Computed values

PET-OMat-S (machine-learned potential) gives tetragonal MoNi3Pd4 in P-4m2, tetragonal a heat of formation of 0.01 eV/atom.
BEEF-vdW predicts that monoclinic ordered Hf2In0.5Ga0.5 in C2/m, monoclinic (remark: doubtful: it includes the strain energy of another functional's geometry) has a heat of formation of -0.19 eV/atom.
LDA predicts that orthorhombic ordered Mg0.25Cd0.25Zn0.5Se in Pmm2, orthorhombic (remark: doubtful: it includes the strain energy of another functional's geometry) has a heat of formation of -0.75 eV/atom.
SevenNet-l3i5 (machine-learned potential) gives rhombohedral ordered Hf1.5Zr1.5N in R-3, rhombohedral (m/n superlattice, m = 2, n = 2) a heat of formation of -0.98 eV/atom.
RPA@r2SCAN gives rhombohedral Mg2ScN in R-3m, rhombohedral a heat of formation of -0.38 eV/atom.
WC gives orthorhombic MoPtSi in Pnma, orthorhombic (remark: doubtful: it includes the strain energy of another functional's geometry) a heat of formation of -0.51 eV/atom.
PET-MAD-S 1.6 (machine-learned potential) gives tetragonal SrLaAu4Sn4 in P4mm, tetragonal (m/n superlattice, m = 1, n = 1) a heat of formation of -0.60 eV/atom.
HSE06 gives rhombohedral Zr2Mn2Zn6CuHg in R3m, rhombohedral (m/n superlattice, m = 1, n = 1) (remark: doubtful: it includes the strain energy of another functional's geometry) a heat of formation of -0.04 eV/atom.
PBEsol predicts that rhombohedral Ga2GeTe in R-3m, rhombohedral has a heat of formation of -0.01 eV/atom.
SOGGA gives rhombohedral Mo4C3 in R-3m, rhombohedral (remark: doubtful: it includes the strain energy of another functional's geometry) a heat of formation of -0.02 eV/atom.
r²SCAN predicts that tetragonal AgGaSe2 in P-4m2, tetragonal has a heat of formation of -0.51 eV/atom. As measured, AgGaSe2 (I-42d) has a formation enthalpy of -239.4 kJ/mol (298 K, EMF).
r²SCAN predicts that orthorhombic ordered Sn0.5Ge0.5Se2 in P222_1, orthorhombic (m/n superlattice, m = 2, n = 2) has a heat of formation of -0.35 eV/atom.
r²SCAN gives rhombohedral Y5C in R-3m, rhombohedral a heat of formation of -0.20 eV/atom.
BLYP predicts that monoclinic ordered IrSi0.5Ge0.5P in Pm, monoclinic (m/n superlattice, m = 1, n = 1) has a heat of formation of -0.41 eV/atom.
r²SCAN gives Ta4MnP in P4/mcc (remark: doubtful: it includes the strain energy of another functional's geometry) a heat of formation of -0.30 eV/atom.
PET-OMAD-S+D3(BJ) (machine-learned potential) predicts that tetragonal ordered AgAl0.5Ga0.5S2 in I-4, tetragonal (m/n superlattice, m = 1, n = 1) has a heat of formation of -0.68 eV/atom.
PBEsol predicts that tetragonal Fe3CoAl4 in P4/mmm, tetragonal has a heat of formation of -0.43 eV/atom.
MACE-MPA-0 (machine-learned potential) predicts that cubic LuNbCo4 in F-43m, cubic has a heat of formation of -0.17 eV/atom.
RPA@r2SCAN gives V4InGaC2 in P-6m2 (1 + 1 superlattice) a heat of formation of -0.48 eV/atom.
TM predicts that tetragonal ScHfRuCo in P4mm, tetragonal (remark: doubtful: it includes the strain energy of another functional's geometry) has a heat of formation of -0.55 eV/atom.
PBEsol gives orthorhombic CsSnClBr2 in Amm2, orthorhombic a heat of formation of -1.40 eV/atom.
HSE06 predicts that tetragonal Ta2WFe in P4/mmm, tetragonal (remark: doubtful: it includes the strain energy of another functional's geometry) has a heat of formation of 0.03 eV/atom.
RPA@r2SCAN gives CrAs2 in P63/mmc a heat of formation of -0.05 eV/atom.
rMS-RPBEl gives trigonal Au4In4BiSb in P-3m1, trigonal (m/n superlattice, m = 1, n = 1) (remark: doubtful: it includes the strain energy of another functional's geometry) a heat of formation of -0.15 eV/atom.
PBEsol predicts that TlInSn2Bi2 in Pm (2 + 2 superlattice) has a heat of formation of 0.03 eV/atom.
PET-OMat-S (machine-learned potential) predicts that tetragonal Mn2FeGa in P4/mmm, tetragonal (remark: doubtful: it relaxed to a cell whose proportions differ from the given one's by over 8%) has a heat of formation of -0.07 eV/atom.
r2SCAN+D3(BJ) predicts that triclinic ordered In0.25Al0.5Ga0.25P0.5Sb0.5 in P1, triclinic (remark: doubtful: it includes the strain energy of another functional's geometry) has a heat of formation of -0.37 eV/atom.
SevenNet-0+D3(BJ) (machine-learned potential) predicts that monoclinic Cs2PdBiSb in C2/m, monoclinic (m/n superlattice, m = 2, n = 2) (remark: doubtful: it relaxed to a cell whose proportions differ from the given one's by over 8%) has a heat of formation of -0.42 eV/atom.
HSE06 gives orthorhombic Hf2Ni8AgHg in Pmn2_1, orthorhombic (m/n superlattice, m = 2, n = 2) a heat of formation of -0.25 eV/atom.
SCAN gives α-Pt2Si (remark: doubtful: it includes the strain energy of another functional's geometry) a heat of formation of -0.90 eV/atom. Experimentally, it has a formation enthalpy of -213 kJ/mol (298 K).
r2SCAN+SOC gives orthorhombic HfRuGe in Pnma, orthorhombic (remark: doubtful: it includes the strain energy of another functional's geometry) a heat of formation of -0.76 eV/atom.
r2SCAN-L predicts that rhombohedral ZrTl3Cd3 in R-3m, rhombohedral (m/n superlattice, m = 1, n = 1) (remark: doubtful: it includes the strain energy of another functional's geometry) has a heat of formation of 0.03 eV/atom.